## dissociation of adsorbed cyclo[C(CH2CH3)CH2CH2CH2CH2CH] into cyclo[C(CH2CH3)CH2CH2CH2CHCH]* and H* on Ru(0001)
RPBE//rev-vdW-DF2 results
remark: the reactant is unbound in this method, so this means little
forward barrier E_a,fwd, referenced to the adsorbed reactant: 0.22 eV

## H-transfer step from adsorbed Mo(CH2CHCH2) to the Mo(321) surface, Mo(CH2CHCH2)* → Mo(CH2CCH2)* + H*
rev-vdW-DF2 results
remark: this method missed its lab check
forward barrier E_a,fwd, referenced to the adsorbed reactant: 0.75 eV